Simulation summary

At the r²SCAN+D4 level, CdZn(OH)4 (space group Cc) shows a net moment of 0.0 μB per atom.